MnCo<sub>2</sub>PdN (P4<sub>2</sub>/mmc) by r2SCAN => magnetic moment per atom 1.5 Bohr magnetons per atom
CrTiO<sub>3</sub> (R3c), transition: Curie by PBE force theorem, Monte Carlo => T<sub>C</sub> (magnetic force theorem) 457 K
GdPtGe (P-6m2) by r2SCAN (remark: the magnetic order is undecided) => magnetic moment per atom 2.4 Bohr magnetons per atom
Tl2Hg2CdTe4 (Cc) by r2SCAN+rVV10 => magnetic moment per atom 0.0 Bohr magnetons per atom